Computed values

crystal, space group, method, mean atomic volume [Å³/atom]
Ni₉Mo₂Ti, R3m, EAM (force field), 12.0